r2SCAN gives Pb4HgS5 in R-3m a harmonic mean of the directional hole effective masses of 0.355 m₀.
r²SCAN+D4 gives Na2TlInF6 in R3 a one-third of the trace of the high-frequency dielectric tensor of 2.358, a mean long-wavelength refractive index of 1.536 and a refractive index difference n_e − n_o of -0.009.
PBEsol predicts that CuGaCl4 in I-4 has a lowest ω_opt(Γ) (< 0 if imaginary) of 55.06 1/cm, a one-third of the trace of the high-frequency dielectric tensor of 3.382, a mean long-wavelength refractive index of 1.839 and a refractive index difference n_e − n_o of 0.079.
PET-MAD-S 1.6 (machine-learned potential) predicts that VRh7 in Fm-3m has a polycrystalline longitudinal elastic wave velocity v_l of 6.275 km/s, a polycrystalline shear wave velocity of 3.620 km/s and a Debye temperature (elastic) of 501.9 K.
rVV10 predicts that MnS2 in R-3m has an electronic DOS in a window of about ±0.2 eV centered on the Fermi energy of 0.261 states/eV per atom, an average v_F of 1.932 10⁵ m/s, a spin polarisation in the vicinity of the Fermi level of -18.40 % and a maximum local spin moment of 2.835 μ_B. When MnS2 (pyrite, Pa-3) is measured, the ordered moment is 5 μB (for Mn).
MACE-MPA-0+D3(BJ) (machine-learned potential) predicts that Li10N3Br in P-6m2 (-1% biaxial strain in the (0001) plane) has a total energy per atom referenced to zero strain of 0.961 meV atom⁻¹ and a mean biaxial stress (tension positive) of -1.305 GPa.
HISS predicts that EuSn2 in P-3m1 (remark: doubtful: it relaxed to a cell whose proportions differ from the given one's by over 8%) has a volume of 32.0 Å3/atom.
HSE06 predicts that Al3PAs2 in I-4m2 (at 1 GPa) has a calculated electronic band gap of 2.11 eV.
r2SCAN gives CaLiAs in I4/mmm (remark: without LO-TO splitting) an ω_max(Γ) of 362 1/cm.
PBEsol gives Au6BSn2 in Fm-3m (remark: without LO-TO splitting) an ω_max(Γ) of 432 1/cm.
PBEsol predicts that Ta6C3N in R3 has an electronic DOS in a window of about ±0.2 eV centered on the Fermi energy of 0.465 states/eV per atom, a shear modulus (VRH average) of 140.7 GPa, an isotropic Young's modulus in the Voigt–Reuss–Hill (VRH) scheme of 365.7 GPa, an elastic constant C11 of 501.6 GPa, an elastic constant C12 of 179.4 GPa and an elastic constant C13 of 227.0 GPa.
PBEsol predicts that TiRu5Al4 in P4/mmm has a volume of 13.4 Å3/atom.
optB88-vdW predicts that Cs2HfCl4Br2 in C2/m (under biaxial strain of +1% in the (100) plane) has a total energy per atom referenced to zero strain of 0.639 meV atom⁻¹ and a mean biaxial stress (tension positive) of 0.314 GPa.
SOGGA predicts that Ca4SrO5 in I4/m (remark: doubtful) has a m_e* of 0.54 m₀.
mTASK gives CaCl2 in P-3m1 a calculated min. direct gap of 8.431 eV. In experiments on CaCl2 (Pnnm), the band gap is 10.5 eV (single crystal, XPS and quantum yield).
HSE06 gives RuPd3 in Pm-3m an E_form of 0.24 eV/atom.
PBEsol gives Ra2TlTaO6 in Fm-3m a lowest ω_opt(Γ) (< 0 if imaginary) of 48.10 1/cm, a one-third of the trace of the high-frequency dielectric tensor of 5.506, a mean long-wavelength refractive index of 2.347 and a refractive index difference n_e − n_o of 0.000.
r2SCAN gives Cd2SnO4 in Pbam (under biaxial strain of +1.2% in the (100) plane) a lowest ω_opt(Γ) (< 0 if imaginary) of 76.39 1/cm.
PBEsol predicts that CaPdSi in P4/nmm (remark: without LO-TO splitting) has an ω_max(Γ) of 289 1/cm.
rVV10 predicts that Pt4ZrS5Se5 in P3m1 has an E_form of -0.62 eV/atom.
PET-OMAD-S+D3(BJ) (machine-learned potential) gives Cu3NbSe3Te in R3m (remark: without LO-TO splitting) an ω_max(Γ) of 308 1/cm.
LDA predicts that Ba4TeSe3 in R-3m has an E_form of -2.02 eV/atom.
PET-OMat-S (machine-learned potential) gives SrIrAs in P6_3/mmc a lowest ω_opt(Γ) (< 0 if imaginary) of 47.95 1/cm.
vdW-DF3-opt2 predicts that MgCdHg2Te4 in P-42m has a volume of 35.2 Å3/atom.
HSE06+D3(BJ) predicts that TaNb3S8 in C2/m has a bulk modulus B of 60 GPa.
HSE06 gives LaLiSTe in R-3m (under biaxial strain of +1.5% in the (10-10) plane) a calculated electronic band gap of 2.85 eV.
PET-OMat-S (machine-learned potential) gives NiAl7 in C2/m (remark: without LO-TO splitting) an ω_max(Γ) of 385 1/cm.
PBEsol gives GaAl2As2Sb in Cm a bulk modulus B of 64 GPa.
HSE06 gives Ba2CoGa in R3m (with the lattice vectors of Ba2PtGa) a lowest ω_opt(Γ) (< 0 if imaginary) of -66.10 1/cm.
HSE06+D3(BJ) gives AuGaSSe in R3m (with the lattice vectors of InGaSSe) a calculated electronic band gap of 0.00 eV.
PET-OMAD-S (machine-learned potential) predicts that TaVN2 in P321 has an E_form of -1.23 eV/atom.
r2SCAN gives ScPdCuSn in F-43m an electronic DOS in a window of about ±0.2 eV centered on the Fermi energy of 0.340 states/eV per atom, an average v_F of 5.668 10⁵ m/s, a direction-averaged ω_p of 4.280 eV and a direction-averaged ρλ of 16.14 10⁻¹⁶ Ω m².